First-principles data

SnGe4 (Cm, No. 8), Bi substituting for Sn (Bi_Sn) (site 1 of 2), 1 out of 6; HSE12s; D(E) averaged from about 0.4 eV below to about 0.4 eV above EF 0.161 states/eV per atom
ZrTi3V6Ir2 (R3m, No. 160); DFT-PBEsol; mean atomic volume 14.9 Å³/atom
InGa3S6 (P1); DFT (r2SCAN); absorption edge at α = 10 μm⁻¹ 3.487 eV; optical reflectance for 589 nm light 20.05 %; n at 589 nm 2.622; extinction coefficient k at 589 nm 0.000; n at 193 nm 2.506; extinction coefficient k at 193 nm 1.730
Cu2SnP2 (P-3m1), (10-11) surface, 8.8 Å film; SOGGA; work function Φ 4.43 eV
K2RuBr6 (C2/m, No. 12), neutral missing Br atom (V_Br) (2-fold site), vs. pure elements, 36 atoms/cell; MACE-MPA-0 (machine-learned potential); defect formation energy 1.22 eV
ScCo4Sb2 (P42/mnm), (100) surface, 10.9 Å film; DFT (r2SCAN); mean distance to the closest neighbouring atom 2.449 Å; film thickness (nucleus to nucleus) 10.91 Å; minimum atomic pair distance r_min 2.272 Å
Ag2CuInSe4 (I-42m), (100) surface, 10.7 Å film; DFT-PBEsol; D(E) averaged from about 0.2 eV below to about 0.2 eV above EF 0.491 states/eV per atom
La6Rh2CoAu (R3); DFT-PBEsol; D(E) averaged from about 0.4 eV below to about 0.4 eV above EF 0.843 states/eV per atom
Hf8Sn (I4/mmm, No. 139); hybrid DFT (HSE06); D(E) averaged from about 0.2 eV below to about 0.2 eV above EF 0.661 states/eV per atom
Zr2AuAl2 (P4/mbm, No. 127), (100)-oriented surface, 19.7 Å thin film; HISS+SOC; D(E) averaged from about 0.2 eV below to about 0.2 eV above EF 0.271 states/eV per atom
FrK2NbO4 (I-42m, No. 121), (100)-oriented surface, 9.7 Å thin film; HISS (remark: doubtful: it includes the strain energy of another functional's geometry); surface formation energy 0.37 J/m^2
beta-PtO2; LAK; calculated direct band gap 1.189 eV